Simulation summary

compound; symmetry; case; functional; remark; result
PtRh2; P-3m1, No. 164; -; HSE06; -; "electronic DOS in a window of about ±0.2 eV centered on the Fermi energy 1.076 states/eV per atom; mean Fermi speed 5.132 10⁵ m/s"
CrB-type TaB; -; -; LDA; -; "electronic DOS in a window of about ±0.2 eV centered on the Fermi energy 0.209 states/eV per atom; mean Fermi speed 6.672 10⁵ m/s"
TiMo2Ru; I4/mmm, No. 139; in the TiTa2Ru lattice; r2SCAN+SOC; -; electronic DOS in a window of about ±0.2 eV centered on the Fermi energy 0.534 states/eV per atom
Sc2TaZn6; P6/mmm, No. 191; -; MS-PBEl; -; electronic DOS in a window of about ±0.2 eV centered on the Fermi energy 0.499 states/eV per atom
BaCu2Bi2; P4/nmm, No. 129; -; OFR2; doubtful; electronic DOS in a window of about ±0.2 eV centered on the Fermi energy 0.367 states/eV per atom
CaRu2SiP; I4mm, No. 107; in the SrRu2SiP lattice; HISS+SOC; -; electronic DOS in a window of about ±0.2 eV centered on the Fermi energy 0.383 states/eV per atom
Ca2Pd3Cu; R-3m; -; r2SCAN; -; "electronic DOS in a window of about ±0.2 eV centered on the Fermi energy 0.360 states/eV per atom; free-carrier plasma energy averaged over all directions 4.292 eV; bare in-plane plasma frequency ωp,ab 4.151 eV; Drude plasma energy ħω_p along the c axis 4.561 eV; direction-averaged ρλ 17.03 10⁻¹⁶ Ω m²; ρλ perpendicular to the c-axis 18.05 10⁻¹⁶ Ω m²"
Si3C; Imm2, No. 44; in the Ge3C lattice; r2SCAN; -; electronic DOS in a window of about ±0.2 eV centered on the Fermi energy 0.071 states/eV per atom